DFT results

r2SCAN+rVV10//rev-vdW-DF2 gives NO* on PhEt-covered Mo(110) (1.7 PhEt nm⁻²) (1.75 nm² cell, PhEt: ethylbenzene) (remark: the same calculation in rev-vdW-DF2 missed its lab check on clean surfaces; the search may have missed a lower arrangement of the layer; the clean surface's cell may differ in width) an E_ads − E_ads(clean surface), positive if weaker of -0.13 eV.
RPBE//rev-vdW-DF2 predicts that AlH(CH3)2 on Al/Co-terminated CoAl(110) with 3.3 preadsorbed CH2CHCH2 per nm² (slab cell with a surface area of 0.91 nm²) (remark: the same calculation in rev-vdW-DF2 missed its lab check on clean surfaces; an adsorbed state may be short-lived; it may split as it lands) has an E_ads − E_ads(clean surface), positive if weaker of 0.66 eV.
optB88-vdW//rev-vdW-DF2 gives N-precovered Ru(0001) (3.9 N per nm²) with adsorbed Ru(CO)2 (slab cell with a surface area of 1.02 nm²) (remark: the same calculation in rev-vdW-DF2 missed its lab check on clean surfaces; a ligand is bound by another atom than usual; the search may have missed a lower arrangement of the layer) an E_ads − E_ads(clean surface), positive if weaker of 0.34 eV.
RPBE//rev-vdW-DF2 gives MoF6 adsorbed on Si-terminated tetragonal MoSi2(112) precovered with 3.2 N(CH3)2 per nm² (1.24 nm² cell) (remark: the same calculation in rev-vdW-DF2 missed its lab check on clean surfaces; a ligand has nearly left the adsorbed molecule) an E_ads − E_ads(clean surface), positive if weaker of 0.42 eV.
optB88-vdW//rev-vdW-DF2 gives AlH(CH3) adsorbed on Al-terminated RuAl(100) precovered with 1.9 dmbd per nm² (1.61 nm² cell, dmbd: 2,3-dimethylbutadiene) (remark: the same calculation in rev-vdW-DF2 missed its lab check on clean surfaces; the program warned about an electronic state; the clean surface's cell may differ in width) an E_ads − E_ads(clean surface), positive if weaker of -0.26 eV.
r2SCAN+rVV10//rev-vdW-DF2 predicts that CH3CH2I adsorbed on a (111) rhodium surface already carrying 1.9 ethylcyclopentadienyl ligands per square nanometer (slab cell with a surface area of 1.57 nm²) (remark: the same calculation in rev-vdW-DF2 missed its lab check on clean surfaces; the slab's lower magnetic state isn't used; the clean surface's cell may differ in width) has an E_ads − E_ads(clean surface), positive if weaker of 0.29 eV.
RPBE//rev-vdW-DF2 gives SiHI2 coadsorbed with a pre-existing CH3 adlayer (10.3 per nm²) on Si-terminated C54-TiSi2(111) (slab cell with a surface area of 1.36 nm²) (remark: the same calculation in rev-vdW-DF2 missed its lab check on clean surfaces; the surface itself rearranges; includes a transfer of charge that depends on the cell, and is probably overstated; the layer has a lower arrangement that the search missed; may include a further rebuilding of the surface; it binds differently on the clean surface) an E_ads − E_ads(clean surface), positive if weaker of 1.56 eV.
rev-vdW-DF2 gives adsorbed IrCl3 on Ir(111) with preadsorbed C2H5 at 4.8 per nm² (slab cell with a surface area of 1.03 nm²) (remark: this method missed its lab check on clean surfaces; it may split as it lands) an E_ads − E_ads(clean surface), positive if weaker of 0.98 eV.
rev-vdW-DF2 gives Si2H6 adsorbed on Si-terminated CoSi2(111) precovered with 2.7 Me-amd per nm² (1.49 nm² cell, Me-amd: N,N'-dimethylacetamidinate) (remark: this method missed its lab check on clean surfaces; the layer has a lower arrangement that the search missed; the clean surface's cell may differ in width) an E_ads − E_ads(clean surface), positive if weaker of -0.29 eV.
optB88-vdW//rev-vdW-DF2 predicts that SiH3N(CH3)2 adsorbed on Si-terminated tetragonal WSi2(112) precovered with 8.0 Cl per nm² (1.24 nm² cell) (remark: the same calculation in rev-vdW-DF2 missed its lab check on clean surfaces; the surface itself rearranges; the layer has a lower arrangement that the search missed; may include a further rebuilding of the surface; it binds differently on the clean surface) has an E_ads − E_ads(clean surface), positive if weaker of 0.78 eV.
optB88-vdW//rev-vdW-DF2 gives atomic I adsorbed on Ni/Si-terminated NiSi(111) precovered with 1.9 dmap per nm² (1.54 nm² cell, dmap: 1-dimethylamino-2-propoxide) (remark: the same calculation in rev-vdW-DF2 missed its lab check on clean surfaces; the layer has a lower arrangement that the search missed; the clean surface's cell may differ in width) an E_ads − E_ads(clean surface), positive if weaker of -0.21 eV.
rev-vdW-DF2 predicts that AlCl3/Al3Sc(111) (Al/Sc termination, Cp precoverage 3.0 nm⁻²) (slab cell with a surface area of 2.03 nm²) (remark: this method missed its lab check on clean surfaces; the surface itself rearranges; may include a further rebuilding of the surface; the clean surface's cell may differ in width) has an E_ads − E_ads(clean surface), positive if weaker of 0.37 eV.
r2SCAN+rVV10//rev-vdW-DF2 gives SiH3Cl adsorbed on Si-terminated MnP-type RhSi(011) (axes b < a < c) precovered with 4.4 PF3 per nm² (1.58 nm² cell) (remark: the same calculation in rev-vdW-DF2 missed its lab check on clean surfaces; an adsorbed state may be short-lived; it binds differently on the clean surface) an E_ads − E_ads(clean surface), positive if weaker of 0.36 eV.
optB88-vdW//rev-vdW-DF2 gives AlH(CH3)2 adsorbed on Al/Ni-terminated NiAl(110) precovered with 3.0 (EtCp) per nm² (1.64 nm² cell) (remark: the same calculation in rev-vdW-DF2 missed its lab check on clean surfaces; the clean surface's cell may differ in width) an E_ads − E_ads(clean surface), positive if weaker of 0.44 eV.
RPBE//rev-vdW-DF2 gives Ti(CH3)Cl3 adsorbed on Al-terminated Al3Ti(110) precovered with 17.1 Al per nm² (1.4 nm² cell) (remark: the same calculation in rev-vdW-DF2 missed its lab check on clean surfaces; the clean surface was searched harder than the layer; it binds differently on the clean surface) an E_ads − E_ads(clean surface), positive if weaker of 1.14 eV.
optB88-vdW//rev-vdW-DF2 predicts that NbF5 adsorbed on Si-terminated NbSi2(10-12) precovered with 16.9 Nb per nm² (1.53 nm² cell) (remark: the same calculation in rev-vdW-DF2 missed its lab check on clean surfaces; the surface itself rearranges; an adsorbed state may be short-lived; it may split as it lands; a ligand has nearly left the adsorbed molecule; the layer has a lower arrangement that the search missed; the layer is metastable) has an E_ads − E_ads(clean surface), positive if weaker of -4.43 eV.
rev-vdW-DF2 predicts that MoCl5 adsorbed on the Si-terminated Mo3Si(110) surface pre-covered by 7.4 Cl nm⁻² (slab cell with a surface area of 1.35 nm²) (remark: this method missed its lab check on clean surfaces; the layer rearranges into a higher form than its reference, and a lower one may exist; it may split as it lands; it binds differently on the clean surface) has an E_ads − E_ads(clean surface), positive if weaker of 2.84 eV.
rev-vdW-DF2 predicts that CH2C(CH2)NC on Ni-terminated δ-Ni2Si(100) (b < a < c setting) with 8.6 SiCl nm⁻² preadsorbed (slab cell with a surface area of 1.05 nm²) (remark: this method missed its lab check on clean surfaces; the layer has a lower arrangement that the search missed; it binds differently on the clean surface) has an E_ads − E_ads(clean surface), positive if weaker of 3.46 eV.
r2SCAN+rVV10//rev-vdW-DF2 gives Ni(CO)3 adsorbed on silicon-terminated NiSi2(111) after deposition of 15.6 at./nm² of silicon (slab cell with a surface area of 1.15 nm²) (remark: the same calculation in rev-vdW-DF2 missed its lab check on clean surfaces; it binds differently on the clean surface) an E_ads − E_ads(clean surface), positive if weaker of 0.20 eV.
r2SCAN+rVV10//rev-vdW-DF2 gives SiH3SiH2SiH2 on Co/Si-terminated CoSi(100) with 3.4 preadsorbed CO per nm² (slab cell with a surface area of 1.17 nm²) (remark: the same calculation in rev-vdW-DF2 missed its lab check on clean surfaces; an adsorbate has partly split; an adsorbed state may be short-lived; the slab's lower magnetic state isn't used) an E_ads − E_ads(clean surface), positive if weaker of 0.76 eV.
RPBE//rev-vdW-DF2 gives Ti(N(CH3)2)2Cl2 adsorbed on Al-terminated γ-TiAl(110) precovered with 7.3 Cl per nm² (slab cell with a surface area of 1.37 nm²) (remark: the same calculation in rev-vdW-DF2 missed its lab check on clean surfaces; the surface itself rearranges; the layer rearranges into a lower form than its reference; the layer has a lower arrangement that the search missed; the search may have missed a lower arrangement of the layer; may include a further rebuilding of the surface; the layer is metastable; it binds differently on the clean surface) an E_ads − E_ads(clean surface), positive if weaker of 0.63 eV.
r2SCAN+rVV10//rev-vdW-DF2 predicts that SiH3SiH2SiH2 adsorbed on the CH3O-precovered Si-terminated TaSi2(10-12) surface (7.9 CH3O/nm²) (slab cell with a surface area of 1.53 nm²) (remark: the same calculation in rev-vdW-DF2 missed its lab check on clean surfaces; the surface itself rearranges; the layer rearranges into a lower form than its reference; an adsorbed state may be short-lived; the layer has a lower arrangement that the search missed; the search may have missed a lower arrangement of the layer; may include a further rebuilding of the surface) has an E_ads − E_ads(clean surface), positive if weaker of 1.53 eV.